DFT results

| Compound | Space group | Case | Method | Remark | Result | expt. |
|---|---|---|---|---|---|---|
| TiN(001) on Sr-terminated SrZrO3(101) | - | - | r²SCAN+rVV10 with HSE06 band edges | - | Schottky barrier to the conduction band 0.492 eV | - |
| orthorhombic MgGeN2 | Pna21 | - | DFT (r2SCAN) | - | mass density 4.41 g/cm3; formation energy ΔEcp relative to the most competing phases -257 meV per atom; E_coh per atom 4.51 eV per atom | density 4.41 g/cm³ (X-ray density, X-ray powder diffraction) |
| tetragonal Zr3Re3OsBe2 | P4322 | - | DFT (r2SCAN) | - | heat of formation -0.4 eV per atom | - |
| hexagonal ZnO(10-10)/monoclinic As2Te3(100) interface | - | - | r²SCAN+rVV10 | - | ideal work of separation 0.402 J m-2; shortest film–substrate distance 2.65 angstrom; interface dipole potential step ΔV 0.771 eV | - |
| TiSi2/SiGe(100) contact | - | - | r²SCAN with HSE06 band edges | - | Schottky barrier to the conduction band 0.595 eV; Schottky barrier to the valence band 0.439 eV | - |
| cubic SrF2(110)/orthorhombic LaYO3(100) interface | - | - | r²SCAN+rVV10 | - | ideal work of separation 1.01 J m-2; shortest film–substrate distance 2.30 angstrom; interface dipole potential step ΔV -2.22 eV | - |
| trigonal PtSe2(0001) deposited on hexagonal Si3N4(0001) | - | - | r²SCAN+rVV10 with HSE06 band edges | this method failed a lab check: a barrier's change between two metals on one substrate | Schottky barrier to the conduction band 5.05 eV; Schottky barrier to the valence band 0.741 eV | - |
| α-Li3N(10-10)/cubic RbH(100) interface | - | - | r²SCAN+rVV10 | - | ideal work of separation 0.409 J m-2; shortest film–substrate distance 1.77 angstrom; interface dipole potential step ΔV 1.17 eV | - |
| orthorhombic Ca2SnO4(101) covered by cubic RbCl(110) | - | - | r²SCAN+rVV10 with HSE06 band edges | - | valence-band edge of RbCl above that of Ca2SnO4 -0.886 eV; conduction-band edge of RbCl above that of Ca2SnO4 0.932 eV | - |
| TaN(10-11) (P-6m2)/orthorhombic YGe(001) interface, coincidence cell 3 | - | - | r²SCAN+rVV10 | - | ideal work of separation 3.37 J m-2; shortest film–substrate distance 2.71 angstrom; work function difference (TaN minus YGe) 1.12 eV | - |
| P63mc ZnO(10-10) on F-43m SiC(110), fit 3 | - | - | r²SCAN+rVV10 | - | ideal work of separation 3.06 J m-2; shortest film–substrate distance 1.69 angstrom; interface dipole potential step ΔV -1.17 eV | - |
| rhombohedral Al2O3(01-12)/hexagonal BeO(10-10) interface | - | - | r²SCAN+rVV10 | - | ideal work of separation 1.18 J m-2; shortest film–substrate distance 1.62 angstrom; interface dipole potential step ΔV 0.00477 eV | - |
| tetragonal HfRuRh2In2 | P4mm | partner: GaN(10-10) | r²SCAN with HSE06's edges | - | n-type Schottky barrier height on GaN(10−10) (r2SCAN with HSE06 band edges) 1.83 eV; ΦBp on GaN(10−10) (r2SCAN, HSE06 band edges) 1.37 eV | - |
| In0.5625Ga0.4375As/In0.125Al0.875As on InP(001) | - | - | HSE06 with spin–orbit coupling | - | conduction-band edge of In0.125Al0.875As above that of In0.5625Ga0.4375As 0.724 eV; valence-band edge of In0.5625Ga0.4375As above that of In0.125Al0.875As 0.354 eV; computed Eg(In0.5625Ga0.4375As) 0.601 eV; computed Eg(In0.125Al0.875As) 1.68 eV | - |
| rhombohedral NiS(11-20)/antifluorite K2Te(111) interface | - | - | r²SCAN+rVV10 | this method failed a lab check: work of separation | ideal work of separation 0.361 J m-2 | - |
| P42/mnm SnO2(110) on Cmcm CaSO4(001), fit 2 | - | - | r²SCAN+rVV10 | - | ideal work of separation 0.666 J m-2; shortest film–substrate distance 2.31 angstrom; interface dipole potential step ΔV 0.678 eV | - |